Task: estimate the DFT (PBEsol) result for Cd1 Cl5 Cs3 (I4/mcm).
Answer: electron band mass 0.50 mₑ

Task: estimate the AM05 result for Al1 In1 O3 (R3c) (cell parameters taken from BiAlO3).
Answer: hole effective mass (harmonic mean over directions) 2.773 mₑ

Q: What does DFT (PBEsol) give for Ni2Cu (I4/mmm)?
A: The a-axis length is 2.469 angstrom, the unit cell dimension c is 10.51 angstrom, the mass density is 9.380 g/cm3, the mean nearest-neighbor separation is 2.437 angstrom, the shortest bond length from Ni to its first coordination sphere is 2.421 angstrom and the maximum distance from Ni to its first-shell neighbors is 2.500 angstrom.

Q: What does DFT (PBE) give for La1 O8 Sc1 Ta2 (C2)?
A: The electron band mass is 1.47 mₑ.